Simulation summary

[r2SCAN on HSE06 geometries] HfO2 (Pca21), Al on Hf's site next to N on O's site, charge +3, spin 1/2, on the O site with 3 Hf at a mean 2.10 Å, about C1 symmetry, nucleus: O with 1 N at 1.35 Å and 2 Hf at 2.21 to 2.29 Å, 1.35 Å from the atom with the most spin (remark: the electron may be partly the host's own): ¹⁷O quadrupolar coupling constant CQ = -12.9 MHz, integrated spin magnetization in the atom's Voronoi volume = 0.122 electrons